L12 TiZn3 (Pm-3m), (111) surface, 13.4 Å film / SevenNet-l3i5 (machine-learned potential) / surface energy per unit area: 1.18 J/m^2